{"formula": "NiCuAl2", "sg": "P4/mmm", "xc": "PBE", "average volume per atom [Å³ per atom]": 13}
{"formula": "Al4Sb3As", "sg": "P3m1", "xc": "PBE", "average volume per atom [Å³ per atom]": 29}
{"formula": "Ba3SrZr2O8", "sg": "Amm2", "xc": "PBEsol", "average volume per atom [Å³ per atom]": 16}
{"formula": "zinc-blende cadmium sulphide", "sg": "F-43m", "xc": "LDA", "remark": "doubtful: it includes the strain energy of another functional's geometry", "relative energy vs. the wurtzite polymorph [meV per atom]": -0.12}